Simulation summary

With HISS, we obtain for a regular Ga atom (as a self-trapping site) near the interface of amorphous SiO2 on amorphous InGaZnO4 (model 2) (4.2 Å into the amorphous InGaZnO4 from interface 1, at a site bonded to 4 O) (remark: one site in one model; shallow levels aren't counted) a most stable charge state over the full EF range of the a-InGaZnO₄ bandgap of 0.00 e.
With r2SCAN, we obtain for an O vacancy with added H near the interface of amorphous Al2O3 on amorphous InGaZnO4 (6.4 Å into the amorphous InGaZnO4 from interface 1) (remark: one site in one model; shallow levels aren't counted; the passivant doesn't stay bonded at the defect; includes a wider rearrangement of the stack) a most stable charge state over the full EF range of the a-InGaZnO₄ bandgap of 3 e.
With HISS, we obtain for near-interface oxygen vacancy in a-HfO₂/a-InGaZnO₄ (3.3 Å into the amorphous HfO2 from interface 2, at a site bonded to 4 Hf) (remark: one site in one model; shallow levels aren't counted; a lower structure may be missing) a most stable charge state over the full EF range of the a-InGaZnO₄ bandgap of 2 e.